Simulation summary

crystal, space group, case, functional, remark, result, experiment
ThZn4, I4/mmm, "neutral Zn vacancy (5-fold site), under -1.5% of biaxial strain in the (001) plane, 25-atom cell, Th-rich", PBEsol, -, E_f 1.08 eV, -
trigonal Zn2CaAs2(10-11) surface, "P-3m1, #164", 9.7 Å film, HSE06@PBE, -, calculated minimum direct band gap 1.501 eV, -
triclinic Al3P2As, "P1, #1", -, PBEsol, -, calculated largest spacing between adjacent energy levels near the Fermi level 1.300 eV; calculated E_gap (HOMO-LUMO) 1.300 eV, -
rock-salt ScN(110) surface, -, 4.7 Å film, PBEsol, -, mean NN distance 2.179 Å; z_max − z_min of the slab's atomic positions 3.034 Å; closest atom–atom distance 2.169 Å, -
Mo2Re, Fmmm, -, PET-OMat-S (machine-learned potential), -, G_VRH 108.5 GPa; VRH-averaged elastic modulus E 287.9 GPa; Hill-averaged Poisson ratio 0.327; longitudinal acoustic velocity (polycrystalline average) 5.594 km s⁻¹; aggregate shear-wave velocity V_S 2.839 km s⁻¹; Debye temperature Θ_D from the average sound velocity 379.6 K, -
orthorhombic VOCl, "Pmmn, #59", "2D sheet, 2 layers", LDA, -, N(E) within ~0.2 eV of E_F 0.896 states/eV per atom; DOS spin polarization near E_F 100 %; maximum spin magnetic moment on a single atom 1.481 Bohr magnetons, -
GaAlP2, Pmn21, "(100) surface, 7.7 Å film", PBE, -, conduction band minimum below the vacuum level 3.70 eV, -
In2TeS, Pmn21, "(100) surface, 8.4 Å film", PBEsol, -, E_surf 0.17 J/m^2, -
monoclinic ordered Sn0.5Ge0.5S(010) surface, "Cm, #8", 7.9 Å film, PBE, -, conduction band minimum below the vacuum level 3.72 eV, -
Fe3Ni2, R-3m, -, LDA, doubtful: it includes the strain energy of another functional's geometry, formation energy 0.14 eV per atom, -
orthorhombic ordered Hf0.5Ti0.5Si(010) surface, "Pmc21, #26", 15.3 Å film, vdW-DF-cx, -, E_vac − E_F 3.72 eV, -
orthorhombic Cd3SeS2(100) surface, "Imm2, #44", 4.2 Å film, PET-OMat-S (machine-learned potential), -, E_surf 0.26 J/m^2, -
tetragonal CuBiSeO, "P4/nmm, #129", -, PBE, -, calculated band-gap energy 0.28 eV, band gap = 0.82 eV (ZrSiCuAs type)
tetragonal MnMgGe(001) surface, "P4/nmm, #129", 6.4 Å film, PBEsol, -, N(E) within ~0.2 eV of E_F 0.669 states/eV per atom; maximum spin magnetic moment on a single atom 2.249 Bohr magnetons, -
B2 FeCo(110) surface, -, 6.0 Å film, PBE, -, net magnetic moment μ 2.25 μ_B/atom, -
orthorhombic ZrSrO3(001) surface, "Pnma, #62", 5.8 Å film, r2SCAN+rVV10, -, ionization potential (IP) 5.63 eV, -